First-principles data

crystal  system  theory  remark  result
a-SiC:H with 42 at.% H (modeled as Si40C44H60)  reaction Si-CH3 + NH3 → Si-NH2 + CH4 of one molecule with one Si-CH3 bond, for one 1.85 Å bond chosen for a low-energy transition state, attacked Si bonded to 4 C, leaving C bonded to 3 H and 1 Si at 105°, 111° and 116° to that bond  r2SCAN+rVV10  barely checked against measurements; the glass is a bond-switching model; probably about 0.2 eV too low, to judge by coupled cluster on molecules  reaction barrier measured from the free molecule and the empty glass 1.78 eV; energy barrier relative to the most stable pre-reaction complex at the bond 1.98 eV
non-crystalline SiO2 with 4.1 surface OH groups per square nanometer  reaction O-[C4H12NSi]* + RuCp2 → O-Ru(C5H5)* + [C4H12NSi]C5H5 (RuCp2 = bis(cyclopentadienyl)ruthenium) at a full inhibitor layer of bis(dimethylamino)dimethylsilane (bound by SiMe2(NMe2)2 + H* → SiC4H12N* + C2H7N; 2.1 per nm²), less one molecule per cell,, 1.45 nm² of surface per supercell  ωB97M-V//r2SCAN+rVV10  not checked against measurements; a higher saddle may lie on the way; from a constrained structure, not a true saddle; one patch of a glass that a learned potential made; the reference layer relaxed to a lower form; the slab has a lower form  ETS relative to the separated reactants 3.07 eV; Ea from the adsorbed state 3.88 eV
non-crystalline Ta2O5 with 4.7 surface OH groups per square nanometer  reaction O-H* + HfCl4 → O-HfCl3* + HCl at a full inhibitor layer of butanethiol (bound by BuSH + OH* → C4H9S* + H2O; 3.1 per nm²), less one molecule per cell,, 1.27 nm² of surface per supercell  r2SCAN+rVV10  not checked against measurements; an unconfirmed saddle; one patch of a glass that a learned potential made; the slab has a lower form  ETS relative to the separated reactants -1.03 eV; Ea from the adsorbed state 0.79 eV; TS energy on the inhibited surface relative to that on the uninhibited surface, each at its best site 0.35 eV
Si-rich a-SiN:H with 13 at.% H (Si52N56H16 model)  reaction Si-N + HF → Si-F + H-N of one molecule with one Si-N bond, averaged over 3 representative bonds  r2SCAN+rVV10  barely checked against measurements; the glass is a bond-switching model; probably about 0.2 eV too low, to judge by coupled cluster on molecules; many such bonds gave no path; at some sites the attacked bond doesn't fully break; at some sites a higher saddle may lie on the way  reaction barrier measured from the free molecule and the empty glass 0.86 eV; energy barrier relative to the most stable pre-reaction complex at the bond 1.28 eV
clean Cu(111) surface  reaction Ru(EtCp)2 → Ru(EtCp)* + EtCp* (Ru(EtCp)2 = bis(ethylcyclopentadienyl)ruthenium) at a full inhibitor layer of 1-octanethiol (bound by OctSH → C8H17S* + ½ H2; 6.1 per nm²), 1.48 nm² of surface per supercell  r2SCAN+rVV10  not checked against measurements; from a constrained structure, not a true saddle; the inhibitors move aside, over an unknown barrier  ETS relative to the separated reactants 12.23 eV; Ea from the adsorbed state 12.68 eV; TS energy on the inhibited surface relative to that on the uninhibited surface, each at its best site 12.37 eV
non-crystalline HfO2 with 6.7 surface OH groups per square nanometer  reaction Ru(tmm)(CO)3 → Ru(tmm)(CO)2* + CO (Ru(tmm)(CO)3 = tricarbonyl(trimethylenemethane)ruthenium) at a full inhibitor layer of 3-hexyne (bound by hexyne + H* → C6H11*; 2.5 per nm²), 1.19 nm² of surface per supercell  rev-vdW-DF2//r2SCAN+rVV10  not checked against measurements; a higher saddle may lie on the way; from a constrained structure, not a true saddle; one patch of a glass that a learned potential made  ETS relative to the separated reactants 3.11 eV; Ea from the adsorbed state 3.67 eV; TS energy on the inhibited surface relative to that on the uninhibited surface, each at its best site 2.22 eV
clean Ru(0001) surface  reaction HfCp(NMe2)3 → C11H22HfN3* + H* (by C-H scission; HfCp(NMe2)3 = (cyclopentadienyl)tris(dimethylamido)hafnium) at a full inhibitor layer of bis(dimethylamino)dimethylsilane (bound by SiMe2(NMe2)2 → SiC6H17N2* + ½ H2; 1.9 per nm²), less one molecule per cell,, 1.57 nm² of surface per supercell  rev-vdW-DF2//r2SCAN+rVV10  not checked against measurements  ETS relative to the separated reactants -0.92 eV; Ea from the adsorbed state 0.56 eV; TS energy on the inhibited surface relative to that on the uninhibited surface, each at its best site 1.42 eV; ΔE_rxn (separated reactants → adsorbed products) -1.73 eV
bare W(110)  reaction [C5H4N]* + Hf(MeCp)2Me(OMe) → Me* + [C5H4N]Hf(MeCp)2(OMe)* (Hf(MeCp)2Me(OMe) = methoxo(methyl)bis(methylcyclopentadienyl)hafnium) at a full inhibitor layer of pyridine (bound by pyridine → C5H4N* + ½ H2; 4.7 per nm²), 1.48 nm² cell  optB88-vdW//r2SCAN+rVV10  not checked against measurements; from a constrained structure, not a true saddle  ETS relative to the separated reactants 3.65 eV; Ea from the adsorbed state 4.53 eV
clean Mo(110) surface  reaction [C4H9O3P]H* + Hf(NMe2)4 → [C4H9O3P]Hf(NMe2)3* + HNMe2 (Hf(NMe2)4 = tetrakis(dimethylamido)hafnium) at a full inhibitor layer of butylphosphonic acid (bound by BuPO3H2 → PC4H10O3* + ½ H2; 5.9 per nm²), 1.54 nm² of surface per supercell  optB88-vdW//r2SCAN+rVV10  not checked against measurements; from a constrained structure, not a true saddle  ETS relative to the separated reactants 4.91 eV; Ea from the adsorbed state 5.65 eV
ZrSiO4 in the amorphous state  reaction Zr-O + H2O → Zr-OH + H-O of one molecule with one Zr-O bond, single typical site, bond length 1.99 Å, target Zr coordination: 8 O, leaving O coordination: 1 Si and 1 Zr, angle to the bond at O: 160°  rev-vdW-DF2 on r2SCAN+rVV10 geometries  barely checked against measurements; a learned potential made the glass; other bonds change too; probably about 0.2 eV too low, to judge by coupled cluster on molecules; the search is unsure in glasses with a metal; the attacked bond doesn't fully break; a higher saddle may lie on the way  reaction barrier measured from the free molecule and the empty glass 1.71 eV
amorphous SiOCN with 11% H (modelled as Si40O40N18C10H14)  reaction Si-O + H2O → Si-OH + H-O of one molecule with one Si-O bond, at one 1.65 Å bond picked for a low transition state, with the attacked Si bonded to 2 O and 2 N, and the leaving O to 2 Si at an angle of 134° to the bond  r2SCAN+rVV10  barely checked against measurements; the glass is a bond-switching model; probably about 0.2 eV too low, to judge by coupled cluster on molecules  reaction barrier measured from the free molecule and the empty glass 0.23 eV; energy barrier relative to the most stable pre-reaction complex at the bond 0.88 eV
amorphous SiBCN with 8% H (modelled as Si28B24N54C8H10)  reaction Si-C + H2 → Si-H + H-C of one molecule with one Si-C bond, at one 1.77 Å bond picked for a low transition state and for a low product, with the attacked Si bonded to 2 N and 1 C, and the leaving C to 1 B and 2 Si at angles of 110° and 117° to the bond  PBE0-D3(BJ) on r2SCAN+rVV10 geometries  barely checked against measurements; the glass is a bond-switching model; other bonds change too; this glass's gap and easiest reactions may be those of defects; probably about 0.2 eV too low, to judge by coupled cluster on molecules; the attacked bond doesn't fully break  reaction barrier measured from the free molecule and the empty glass 0.79 eV; energy barrier relative to the most stable pre-reaction complex at the bond 0.95 eV